Simulation summary

We ran PBEsol on HSE06 geometries on As on Si's site next to Pt on Si's site in diamond cubic Si (Fd-3m) (charge 0, spin 1/2, about Cs symmetry, nucleus: Si with 4 Si at 2.35 to 2.36 Å, 5.95 Å from the atom with the most spin, mean of 2 alike) (remark: the isotropic part lacks core polarization) and found that its isotropic part of the ²⁹Si hyperfine tensor is -37.0 MHz and its anisotropic part b of the silicon-29 hyperfine interaction (where A∥ = a + 2b) is -3.90 MHz.
When V$_{N}$-C$_{Si}$ in beta-silicon nitride (P6$_3$/m, #176) (charge -2, spin 1/2, on the N site with 3 Si at a mean 1.74 Å, about C1 symmetry, nucleus: Si with 4 N at 1.72 to 1.73 Å, 2.59 Å from the atom with the most spin) is calculated with HSE06 (remark: the isotropic part lacks core polarization), the isotropic part of the ²⁹Si hyperfine tensor is -58.8 MHz and the anisotropic part b of the silicon-29 hyperfine interaction (where A∥ = a + 2b) is -3.64 MHz.
We ran DD-PBE0 on HSE06 geometries on the point defect Mg$_{Si}$ in 4H-silicon carbide (4H polytype, charge -1, spin 1/2, on the quasi-cubic site of Si, about Cs symmetry, nucleus: Si with 4 C at 1.85 to 1.89 Å, 1.85 Å from the atom with the most spin, mean of 2 alike) (remark: the isotropic part lacks core polarization) and found that its isotropic part of the ²⁹Si hyperfine tensor is 24.4 MHz and its anisotropic part b of the silicon-29 hyperfine interaction (where A∥ = a + 2b) is 0.55 MHz.